DFT results

With GGA-PBEsol, we obtain for tetragonal AgCuZnGeTe4 (space group I-4, #82) ((001)-plane biaxial strain: +2%, cell clamped out of plane) a density of states within about 0.2 eV of the Fermi energy of 0.136 states/eV per atom, an E(ε) − E(0) of 7.339 meV atom⁻¹ and an average in-plane normal stress (+ tensile, − compressive) of 2.052 GPa.